Ag substituting for Al at the (211) twin boundary in θ-CuAl2, one solute atom per 0.74 nm² by GGA-PBEsol (remark: not checked against measurements) -> E_seg,min (from a substitutional site in bulk CuAl2, negative if bound) -0.36 eV